Calculated properties

- PdAuSn8 (C222), -2.25% biaxial strain in the (001) plane: rSCAN theoretical band gap 0.0 eV
- Se₅Te (#5): PBE+D3(BJ) lattice constant a 12.68 Å, lattice constant b 4.085 Å, lattice constant c 7.144 Å, density 5.641 g/cm³, mean distance to the nearest neighbour 2.491 Å, β of the conventional cell 123.7 °
- PdNi₃Ge₂Si₂ (#6), (100) in-plane biaxial strain of +0.8%: GGA-PBEsol longest distance from Si to its first shell of neighbours 2.837 Å, strain normal to the (100) plane -0.736 %
- InGa₃Al₂P₆ (#115), (110) in-plane biaxial strain of -1%: GFN1-xTB (tight binding) volume 22 Å³ per atom